We ran r²SCAN on La2RhPt3Sn4 (P-4m2) and found that its density is 10.62 g/cm³, its nearest-neighbor distance averaged over all atoms is 2.814 Å, its lattice parameter a is 4.572 Å, its c is 10.77 Å and its mean radius of the first coordination shell around the tin site is 2.666 Å.